Simulation summary

B<sub>2</sub>AsP in Cm, monoclinic by PET-OMAD-S (machine-learned potential) → formation energy -0.2 eV/atom
ordered Si<sub>0.5</sub>Sn<sub>0.5</sub> in I2<sub>1</sub>2<sub>1</sub>2<sub>1</sub>, orthorhombic by rSCAN (remark: doubtful: it includes the strain energy of another functional's geometry) → formation energy 0.1 eV/atom
CaGeTe2 in Pm by DFT-PBEsol → formation energy -0.8 eV/atom
Ti6GeSi in P-6m2 by r2SCAN+SOC → formation energy -0.5 eV/atom
Na<sub>6</sub>OTe<sub>2</sub> in Fm-3m, cubic by LAK → formation energy -1.1 eV/atom
FrYO2 in P63/mmc by r2SCAN+D3(BJ)-ATM → formation energy -2.9 eV/atom
HfIn<sub>3</sub>N<sub>4</sub> in Pm-3m, cubic by RPA@r2SCAN → formation energy -0.2 eV/atom
CsVTe<sub>2</sub> in C2/c, monoclinic by DFT-r2SCAN → formation energy -0.9 eV/atom
In2GaAl2P5 in I-4m2 by r2SCAN+D3(BJ) (remark: doubtful: it includes the strain energy of another functional's geometry) → formation energy -0.5 eV/atom
Cu4Mg2SiGeS8 in Pm by r2SCAN+rVV10 → formation energy -0.8 eV/atom
CaScCo<sub>2</sub>Pb<sub>2</sub> in P-3m1, trigonal by DFT-HSE06 → formation energy 0.0 eV/atom
TaMo<sub>3</sub>C<sub>2</sub>N<sub>2</sub> in P3m1, trigonal by MS0 (remark: doubtful: it includes the strain energy of another functional's geometry) → formation energy -0.2 eV/atom
Y<sub>4</sub>SeS<sub>3</sub>Cl<sub>4</sub> in Fmm2, orthorhombic by DFT-r2SCAN (remark: doubtful: it includes the strain energy of another functional's geometry) → formation energy -2.5 eV/atom
Ta<sub>2</sub>WV in P4/mmm, tetragonal by PBEsol+SOC (remark: doubtful: it includes the strain energy of another functional's geometry) → formation energy 0.0 eV/atom
ordered ZrGa<sub>0.5</sub>Al<sub>1.5</sub> in R-3m, rhombohedral by PET-MAD-S 1.6 (machine-learned potential) → formation energy -0.6 eV/atom
Au<sub>4</sub>Sn in I4/m, tetragonal by vdW-DF-cx (remark: doubtful: it includes the strain energy of another functional's geometry) → formation energy -0.1 eV/atom
CaMgSn in P4/nmm, tetragonal by DFT-PBEsol → formation energy -0.6 eV/atom
LiTaF<sub>6</sub> (lithium hexafluorotantalate) in Fm-3m, cubic by DFT-r2SCAN → formation energy -3.5 eV/atom
Cs4Au2SbP in Amm2 by PBEsol+D3(BJ) → formation energy -0.5 eV/atom
ordered Y<sub>2</sub>Mg<sub>0.5</sub>Zn<sub>0.5</sub> in P4/mmm, tetragonal by DFT-r2SCAN → formation energy -0.1 eV/atom
ordered Sc<sub>0.5</sub>Ga<sub>0.5</sub>N in Amm2, orthorhombic by PET-OMAD-S (machine-learned potential) → formation energy -1.1 eV/atom
Cs<sub>2</sub>SnCl<sub>4</sub>Br<sub>2</sub> in I4/mmm, tetragonal by TM → formation energy -1.7 eV/atom
BN (boron nitride) in P-6m2, hexagonal by RPA@r2SCAN → formation energy -1.3 eV/atom; vs experimental value: BN (phase not stated): formation enthalpy = -254.4 kJ/mol, or -1.318 eV/atom (298 K)
BaLi<sub>2</sub>AlS<sub>4</sub> in I222, orthorhombic by vdW-DF-C09 → formation energy -1.5 eV/atom
AgTlSSe in I2<sub>1</sub>2<sub>1</sub>2<sub>1</sub>, orthorhombic by PET-OMAD-S (machine-learned potential) → formation energy -0.2 eV/atom
Ti<sub>3</sub>V<sub>2</sub>WRh<sub>3</sub>Ga<sub>3</sub> in Imm2, orthorhombic by DFT-r2SCAN → formation energy -0.5 eV/atom
GaAl2P3 in C222 by DFT (LDA) → formation energy -0.6 eV/atom
Al<sub>8</sub>As<sub>7</sub>N in F-43m, cubic by optB86b-vdW (remark: doubtful: it includes the strain energy of another functional's geometry) → formation energy -0.5 eV/atom
BaScCuTe<sub>3</sub> in Cmcm, orthorhombic by r2SCAN+SOC (remark: doubtful: it includes the strain energy of another functional's geometry) → formation energy -1.4 eV/atom
InGa<sub>2</sub>P<sub>2</sub>As in Cm, monoclinic by DFT (LDA) (remark: doubtful: it includes the strain energy of another functional's geometry) → formation energy -0.3 eV/atom
CaNiGe in P4/nmm, tetragonal by DFT-PBEsol → formation energy -0.6 eV/atom
Nb<sub>6</sub>AlIn<sub>2</sub>C<sub>3</sub> in Cm, monoclinic by DFT-r2SCAN → formation energy -0.6 eV/atom